With r2SCAN meta-GGA, we obtain for Na3AlP2 (space group #72) a lowest optical phonon at the zone centre (negative if imaginary) of 68.06 cm⁻¹.

With HSE06 hybrid DFT, we obtain for CaCuTeF (space group P4/nmm) (+1.5% biaxial strain in the (001) plane) a calculated band gap of 2.59 eV.

With PBEsol+SOC, we obtain for HfTiCu (space group #107) a density of states within about 0.2 eV of the Fermi level of 0.606 states/eV per atom and a mean Fermi velocity of 3.200 10⁵ m/s.

Calculations on BaGeAs2O8 (space group #12) (-2% biaxial strain parallel to (001)) with DFT (PBEsol) yield a static dielectric constant of 11.2.

Calculations on β-TaNO with SG4 yield a mean electronic relative permittivity of 8.855 and a long-wavelength refractive index (mean over directions) of 2.976.

Calculations on ScSbSe (space group P4/nmm) with MACE-MPA-0 (machine-learned potential) yield a lowest optical phonon at the zone centre (negative if imaginary) of 54.05 cm⁻¹.

With SCAN, we obtain for TiTa2Al2 (space group #127) a volume of 16.5 Å³ per atom.

Calculations on AuS2I (space group C2221) with r2SCAN+D3(BJ) (remark: without LO-TO splitting) yield a highest zone-center phonon frequency of 623 cm⁻¹.

With r2SCAN meta-GGA, we obtain for Cs4Sn4BrCl11 (space group #6) a volume of 32.9 Å³ per atom.

With DFT (PBEsol), we obtain for KTlTeSe4 (space group Cm) (+2.4% biaxial strain in the (001) plane) an energy relative to the unstrained cell of 3.722 meV/atom and a mean in-plane stress, positive in tension of 0.819 GPa.

Calculations on Ir2PtCu2Al3 (space group #35) with DFT (PBEsol) yield a volume of 13.5 Å³ per atom.

Calculations on HgPbS (space group #31) with DFT (PBEsol) yield a calculated band gap of 0.00 eV.